Simulation summary

r2SCAN+DMFT on the frontier bands at 600 K, paramagnetic gives Ti2VO6 in P21 (bands: r2scan, kelvin: 600) a persistent on-site moment m_loc with the frontier bands treated in DMFT of 1 μ_B.
r2SCAN+DMFT on the frontier bands at 600 K, paramagnetic predicts that Ba2ZrMoO6 (barium zirconium molybdenum oxide) in I4/mmm (bands: r2scan, kelvin: 600) has a persistent on-site moment m_loc with the frontier bands treated in DMFT of 2 μ_B.
r2SCAN+DMFT on the frontier bands at 600 K, paramagnetic predicts that CrTi2O6 (chromium titanium oxide) in P4_2/mnm (bands: r2scan, kelvin: 600) has a persistent on-site moment m_loc with the frontier bands treated in DMFT of 2 μ_B.